Calculated properties

Compound  Case  Method  Remark  Result
isolated slab with 8 metal-atom layers built from bulk ferroelectric Pca21 HfO₂ in the (101) orientation  polar axis [001], H₂O-covered surfaces (5 H₂O/36 Å² each)  r2SCAN+rVV10  not checked against measurements; some molecules are loosely bound and turn easily; sensitive to the arrangement of H; the k-mesh can miss a band edge  Eea relative to the bulk conduction-band edge (positively polarised face) -0.42 eV
P-3m1 hexagonal La₂O₃ (011̄1) film, free-standing, 6 cation layers  Miller indices referred to a 3.9 × 3.9 × 6.1 Å cell, under +2% biaxial strain, clean surfaces  r2SCAN+rVV10  not checked against measurements; the k-mesh can miss a band edge  χ (bulk CBM, two-surface average) 0.92 eV
isolated slab with 10 metal-atom layers built from bulk ferroelectric Pca21 Hf₀.₅Zr₀.₅O₂ in the (111) orientation  c as the polar axis, Hf layers alternating with Zr layers, 45 Å² surface cell with 1 H⁺ bound to the negative side and 1 OH⁻ to the positive side  r2SCAN+rVV10  not checked against measurements; sensitive to the arrangement of H; the k-mesh can miss a band edge  Eea relative to the bulk conduction-band edge (positively polarised face) 2.62 eV; electron affinity from the bulk CBM at the negative polar surface 1.67 eV
(001)-oriented freestanding β-Ga₂O₃ (C2/m) film 6 cation layers thick  1 oxygen each replaced by 2 chlorine on each side per 37 Å² cell, 2×1 in-plane supercell, Miller indices from a 12.2×3.0×5.8 Å cell  one-shot HSE06 on r2SCAN+rVV10 orbitals and geometries  not checked against measurements; the k-mesh can miss a band edge  χ (bulk CBM, two-surface average) 5.19 eV
a free-standing (100) film of 6 cation layers cut from rutile (P42/mnm) SnO2  2×1 cell, with 2 × (O replaced by 2 F) on each face per 30 Å² cell  one-shot HSE06 on r2SCAN+rVV10 orbitals and geometries  not checked against measurements; the k-mesh can miss a band edge  χ (bulk CBM, two-surface average) 7.81 eV
substrate-free film of 4 cation layers cut parallel to (110) from crystalline TiO₂ of the α-PbO₂ structure type (Pbcn)  Miller indices referred to a 4.5 × 5.5 × 4.9 Å cell, 3 H₂O adsorbed per 35 Å² surface cell on each side  r2SCAN+rVV10  not checked against measurements; some molecules are loosely bound and turn easily; sensitive to the arrangement of H; the k-mesh can miss a band edge  electron affinity from the bulk band edge for the surface with the higher vacuum level 4.19 eV; χ (bulk CBM, lower-E_vac side) 3.78 eV
slab model of the monoclinic ZrO₂ (011) surface (P21/c, free-standing, 8 cation layers)  both surfaces substituted, each with 1 × (3 O → 2 N) per 38 Å²  one-shot HSE06 on r2SCAN+rVV10 orbitals and geometries  not checked against measurements; the k-mesh can miss a band edge  E_vac − E_CBM averaged over both faces 1.19 eV; calculated energy gap (counting any surface states) 4.74 eV